Computed values

Crystal  Symmetry  Case  Method  Remark  Result
3C-SiC  F-43m  Cr on Si's site, 3C polytype, charge +1, spin 1/2, about D2d symmetry, nucleus: Cr with 4 C at 1.89 to 1.90 Å, part of the defect and with the most spin  PBEsol on HSE06 geometries  not checked against measurements  nuclear quadrupole coupling e²qQ/h of ⁵³Cr -21.7 MHz
Si-I  -  substitutional In next to a Cr interstitial defect, charge +1, spin 2, about Cs symmetry, nucleus: Cr with 9 Si at 2.52 to 2.85 Å and 1 In at 2.61 Å, part of the defect and with the most spin  HSE06 hybrid DFT  not checked against measurements  nuclear quadrupole coupling e²qQ/h of ⁵³Cr 14.8 MHz; η 0.26
periclase (MgO)  -  Cr-for-Mg substitution, charge +1, spin 3/2, about Oh symmetry, nucleus: Cr with 6 O at 2.02 Å, part of the defect and with the most spin  r2SCAN on HSE06 geometries  not checked against measurements  nuclear quadrupole coupling e²qQ/h of ⁵³Cr 0.00 MHz
zincite (ZnO)  -  Cr-for-Zn substitution, charge +1, spin 3/2, about Cs symmetry, nucleus: Cr with 4 O at 1.88 to 1.92 Å, part of the defect and with the most spin  r2SCAN on HSE06 geometries  not checked against measurements  nuclear quadrupole coupling e²qQ/h of ⁵³Cr -22.7 MHz